Calculated properties

KLiIrCl6 [P-31c] by r2SCAN+rVV10 -> Ir-site μ_spin magnitude (incl. SOC) 0.06 Bohr magnetons, spin contribution to the total magnetic moment with SOC 0.12 μB per formula unit
KAg2IrF8 [P2/m] by r²SCAN -> Ir-site μ_spin magnitude (incl. SOC) 0.30 Bohr magnetons, spin contribution to the total magnetic moment with SOC 1.45 μB per formula unit
K2IrTe3O12 [C2/m] by r²SCAN -> Ir-site μ_spin magnitude (incl. SOC) 0.36 Bohr magnetons
CoAuZn6 [P-1] by r²SCAN -> Co-site μ_spin magnitude (incl. SOC) 1.72 Bohr magnetons